{"compound": "orthorhombic K2S3(010)/cubic MnSe(100) heterojunction", "method": "r2SCAN+rVV10 with HSE06 band edges", "valence band step from MnSe to K2S3 [eV]": -1.39, "conduction band step from MnSe to K2S3 [eV]": -1.22}
{"compound": "tetragonal ZnGa2Se4(100)/tetragonal BaTiO3(100) heterojunction", "method": "r2SCAN+rVV10 with HSE06 band edges", "valence band step from BaTiO3 to ZnGa2Se4 [eV]": 0.0492, "conduction band step from BaTiO3 to ZnGa2Se4 [eV]": -0.807}
{"compound": "trigonal ZrS2(0001)/rhombohedral RbTmS2(10-14) heterojunction", "method": "r2SCAN+rVV10 with HSE06 band edges", "remark": "4f levels left out", "valence band step from RbTmS2 to ZrS2 [eV]": -1.08, "conduction band step from RbTmS2 to ZrS2 [eV]": -2.59}
{"compound": "orthorhombic CaTiO3(010)/TiO2(112) [I4_1/amd] heterojunction", "method": "r2SCAN+rVV10 with HSE06 band edges", "valence band step from TiO2 to CaTiO3 [eV]": 0.125, "conduction band step from TiO2 to CaTiO3 [eV]": 0.460}
{"compound": "cubic K2Se(110)/tetragonal CuInS2(110) heterojunction", "method": "r2SCAN+rVV10 with HSE06 band edges", "valence band step from CuInS2 to K2Se [eV]": -1.04, "conduction band step from CuInS2 to K2Se [eV]": 0.735}
{"compound": "sillenite Bi12SiO20(110)/tetragonal ZrO2(100) heterojunction", "method": "r2SCAN+rVV10 with HSE06 band edges", "valence band step from ZrO2 to Bi12SiO20 [eV]": 0.507, "conduction band step from ZrO2 to Bi12SiO20 [eV]": -1.81}
{"compound": "orthorhombic MgB4(101)/cubic InAs(110) heterojunction, coincidence cell 2", "method": "r2SCAN+rVV10 with HSE06 band edges", "valence band step from InAs to MgB4 [eV]": 0.811, "conduction band step from InAs to MgB4 [eV]": 1.19}
{"compound": "hexagonal InN(0001)A/trigonal Li2CeN2(0001) heterojunction", "method": "r2SCAN+rVV10 with HSE06 band edges", "valence band step from Li2CeN2 to InN [eV]": -0.170, "conduction band step from Li2CeN2 to InN [eV]": -2.16}
{"compound": "P-3m1 Mg3Sb2(0001) on R-3m YOF(01-12), fit 2", "method": "r2SCAN+rVV10 with HSE06 band edges", "valence band step from YOF to Mg3Sb2 [eV]": 4.53, "conduction band step from YOF to Mg3Sb2 [eV]": -1.61}
{"compound": "tetragonal InGaAs2(100) [zincblende (110)]/marcasite-type OsSb2(010) heterojunction, coincidence cell 2", "method": "r2SCAN+rVV10 with HSE06 band edges", "valence band step from OsSb2 to InGaAs2 [eV]": 0.453, "conduction band step from OsSb2 to InGaAs2 [eV]": 0.127}
{"compound": "trigonal CaZn2P2(0001)/cubic CaF2(111) heterojunction", "method": "r2SCAN+rVV10 with HSE06 band edges", "valence band step from CaF2 to CaZn2P2 [eV]": 6.12, "conduction band step from CaF2 to CaZn2P2 [eV]": -1.87}
{"compound": "cubic TlBr(100)/kesterite Cu2ZnSnS4(100) heterojunction", "method": "r2SCAN+rVV10 with HSE06 band edges", "valence band step from Cu2ZnSnS4 to TlBr [eV]": -0.475, "conduction band step from Cu2ZnSnS4 to TlBr [eV]": 0.0463}